{"formula": "(0001) rhombohedral Zr3N2 surface", "sg": "No. 167", "case": "5.2 Å thick", "xc": "DFT-PBE", "work function φ [eV]": 4.44}
{"formula": "(101) tetragonal CoNb4Si surface", "sg": "No. 124", "case": "5.8 Å thick", "xc": "DFT (r2SCAN)", "work function φ [eV]": 4.01}
{"formula": "BaTl2", "sg": "P63/mmc", "case": "(10-10) surface, 13.6 Å film", "xc": "DFT (LDA)", "work function φ [eV]": 3.90}
{"formula": "manganese monophosphide", "case": "thin (001)-oriented layer, thickness ≈ 9 Å", "xc": "DFT (LDA)", "remark": "doubtful: a missing or small moment may come from starting with too little spin, or none", "work function φ [eV]": 5.24}
{"formula": "(001) cubic cadmium monoxide surface", "sg": "No. 225", "case": "4.7 Å thick", "xc": "DFT-PBEsol", "work function φ [eV]": 4.97}
{"formula": "ZrSn2", "sg": "Fddd", "case": "(010) surface, 7.3 Å film", "xc": "DFT-PBE", "work function φ [eV]": 4.32}
{"formula": "(0001) hexagonal close-packed nickel surface", "case": "18.4 Å thick", "xc": "DFT-PBE", "work function φ [eV]": 5.07, "experiment": "Ni (phase not stated): work function 5.22 eV (one particular crystal face)"}
{"formula": "(11-20) L11 CoPt surface", "case": "6.8 Å thick", "xc": "DFT-PBEsol", "work function φ [eV]": 4.90}
{"formula": "(010) orthorhombic AlMnVB2 surface", "sg": "No. 38", "case": "8.7 Å thick", "xc": "DFT-PBEsol", "remark": "doubtful", "work function φ [eV]": 4.42}
{"formula": "NbS2", "sg": "R-3m", "case": "sheet, 3 layers", "xc": "DFT (LDA)", "work function φ [eV]": 5.62}
{"formula": "Ta2PdSe5", "case": "Va_Pd^{×} center in a sheet, periodic cell with 32 atoms", "xc": "DFT (r2SCAN)", "work function φ [eV]": 5.27}
{"formula": "monoclinic NiMnCl2I2", "sg": "No. 8", "case": "two-dimensional crystal, 2-layer", "xc": "DFT (LDA)", "remark": "doubtful", "work function φ [eV]": 5.74}
{"formula": "(100) C11b PdZr2 surface", "case": "6.6 Å thick", "xc": "DFT (r2SCAN)", "work function φ [eV]": 3.35}
{"formula": "(100) rutile-type osmium(IV) oxide surface", "case": "8.9 Å thick", "xc": "r²SCAN+rVV10", "work function φ [eV]": 5.50}
{"formula": "(100) orthorhombic SnInAu2 surface", "sg": "No. 31", "case": "8.1 Å thick", "xc": "DFT-PBE", "work function φ [eV]": 4.11}
{"formula": "iron diiodide", "case": "Ga_Fe center in a sheet, doped with 25% gallium, biaxially strained in-plane by +0.5%", "xc": "DFT-PBE", "remark": "not the ground state", "work function φ [eV]": 4.82}
{"formula": "elemental tantalum", "case": "thin (110)-oriented layer, t ≈ 14 Å, outermost Ta atoms replaced with Fe", "xc": "DFT-PBEsol", "work function φ [eV]": 4.15}
{"formula": "(110) cubic Ga2RhRu surface", "sg": "No. 225", "case": "10.6 Å thick", "xc": "DFT-PBE", "work function φ [eV]": 4.54}
{"formula": "LiFeP", "sg": "P4/nmm", "case": "(100) surface, 9.1 Å film", "xc": "WC", "remark": "doubtful", "work function φ [eV]": 4.28}
{"formula": "Hf", "sg": "Fm-3m", "case": "(110) surface, 14.0 Å film", "xc": "DFT-PBEsol", "work function φ [eV]": 3.40, "experiment": "Hf (hcp, P63/mmc): work function 3.9 eV (photoemission)"}
{"formula": "AuZnGa", "case": "(10-10) film, about 12 Å thick (on the ordered crystal's own axes), with Hg for the outermost Au", "xc": "WC", "work function φ [eV]": 4.46}
{"formula": "elemental antimony", "case": "thin (0001)-oriented layer, t ≈ 11 Å, outermost Sb atoms replaced with Sn", "xc": "DFT-PBE", "work function φ [eV]": 4.52}
{"formula": "(11-20) rhombohedral Zr4C3N surface", "sg": "No. 166", "case": "6.6 Å thick", "xc": "DFT-PBE", "work function φ [eV]": 3.03}
{"formula": "(11-20) hexagonal titanium monosulphide surface", "sg": "No. 187", "case": "8.1 Å thick", "xc": "DFT-PBEsol", "work function φ [eV]": 3.68}
{"formula": "(010) monoclinic ordered Hf0.5Ti0.5Si surface", "sg": "No. 11", "case": "3.7 Å thick", "xc": "optB88-vdW", "work function φ [eV]": 4.36}
{"formula": "(110) orthorhombic CoWHf surface", "sg": "No. 69", "case": "4.3 Å thick", "xc": "BLYP", "work function φ [eV]": 3.19}
{"formula": "(11-20) alpha-nickel sulphide surface", "sg": "No. 194", "case": "5.1 Å thick", "xc": "DFT-PBE", "work function φ [eV]": 4.94}
{"formula": "LiMgAs", "sg": "P4/nmm", "case": "(100) surface, 9.8 Å film", "xc": "DFT-PBEsol", "work function φ [eV]": 3.76}
{"formula": "(0001) rhombohedral Fe6LiGe4 surface", "sg": "No. 166", "case": "19.1 Å thick", "xc": "DFT-PBEsol", "work function φ [eV]": 4.88}
{"formula": "(100) tetragonal HfSiO surface", "sg": "No. 129", "case": "8.2 Å thick", "xc": "DFT-PBE", "work function φ [eV]": 4.43}
{"formula": "(001) FeSi-type SnRh surface", "case": "10.2 Å thick", "xc": "DFT-PBEsol", "work function φ [eV]": 4.46}
{"formula": "TiTaSi2", "case": "thin (010)-oriented layer, thickness: approx. 10 Å, indexing: ordered cell", "xc": "DFT-PBE", "work function φ [eV]": 4.17}